First-principles data

Q: What does LDA give for cubic ordered Cd2Si0.5Ge0.5O4 (No. 216)?
A: The birefringence (extraordinary less ordinary index) is 0.000.

Q: What does r²SCAN give for tetragonal ordered Al0.5Ga0.5AsO4 (No. 119) (remark: doubtful: two programs disagree under PBEsol)?
A: The birefringence (extraordinary less ordinary index) is 0.154.

Q: What does PBEsol give for tetragonal ordered Ba0.5Sr0.5Cl2 (No. 129) (2 + 2 superlattice)?
A: The birefringence (extraordinary less ordinary index) is 0.004.

Task: estimate the r²SCAN result for Cs2ThBr6 (P-3m1) (remark: doubtful: two programs disagree under PBEsol).
Answer: birefringence (extraordinary less ordinary index) -0.027

Q: What does PBEsol give for rhombohedral ScAlO3 (No. 161)?
A: The birefringence (extraordinary less ordinary index) is -0.065.

Q: What does r²SCAN give for tetragonal Al5P2AsN2 (No. 119) (at 3 GPa) (remark: doubtful: two programs disagree under PBEsol)?
A: The birefringence (extraordinary less ordinary index) is 0.094.

Q: What does r²SCAN give for tetragonal LaScO2S (No. 99)?
A: The birefringence (extraordinary less ordinary index) is -0.029.

Q: What does r²SCAN give for Al2NP (P-4m2) (remark: doubtful: two programs disagree under PBEsol)?
A: The birefringence (extraordinary less ordinary index) is 0.091.

Task: estimate the PBEsol result for cubic LiTiIrSi (No. 216).
Answer: birefringence (extraordinary less ordinary index) 0.000

Q: What does PBEsol give for K2TiTeO6 (Fm-3m) (on the lattice of K2HfTeO6)?
A: The birefringence (extraordinary less ordinary index) is 0.000.

Q: What does PBEsol give for rhombohedral PbHfO3 (No. 148) (remark: doubtful)?
A: The birefringence (extraordinary less ordinary index) is -0.100.

Q: What does r²SCAN give for cubic BaZrSe3 (No. 221)?
A: The birefringence (extraordinary less ordinary index) is 0.000.

Task: estimate the PBEsol result for tetragonal AgAlSiSe4 (No. 82) (remark: doubtful: two programs disagree under PBEsol).
Answer: birefringence (extraordinary less ordinary index) -0.038

Q: What does r²SCAN give for trigonal Ca2CdTe3 (No. 164) (on the lattice of Ca2MgTe3) (remark: doubtful: two programs disagree under PBEsol)?
A: The birefringence (extraordinary less ordinary index) is -0.040.

Q: What does r²SCAN give for rhombohedral Ag3TaSSe3 (No. 160) (-0.75% biaxial strain in the (0001) plane) (remark: doubtful: two programs disagree under PBEsol)?
A: The birefringence (extraordinary less ordinary index) is 0.042.

Task: estimate the PBEsol result for cubic Hf3N4 (No. 227).
Answer: birefringence (extraordinary less ordinary index) 0.000